First-principles data

1. VTi2Si2C5 in P3m1: r2SCAN D$_{calc}$ 3.739 g/cm³, mean nearest-neighbour distance 1.933 angstrom, lattice parameter along the a axis 3.189 angstrom, unit-cell edge length c 13.25 angstrom, avg. NN distance at the V site (4 neighbors) 1.958 angstrom
2. ordered HgSi$_{0.25}$Ge$_{0.75}$ in Pmm2: r2SCAN D$_{calc}$ 8.026 g/cm³, mean nearest-neighbour distance 2.587 angstrom, lattice parameter along the a axis 3.852 angstrom, length of lattice vector b 3.913 angstrom, unit-cell edge length c 14.39 angstrom, avg. NN distance at the Hg site (4 neighbors) 2.846 angstrom